Calculated properties

The point defect V_Co (q = 0) in CoNiCu (space group P3m1, No. 156) (27-atom cell) was studied in PBE, where its average outward displacement of the defect's nearest neighbors equals -0.022 Å and its greatest distance moved by any host atom equals 0.054 Å.
The point defect V_O (q = 0) (6-fold site) in ordered Ba0.5Sr0.5NbO3 (space group P4/mmm, No. 123) (30-atom cell) was studied in PBE, where its average outward displacement of the defect's nearest neighbors equals -0.018 Å and its greatest distance moved by any host atom equals 0.067 Å.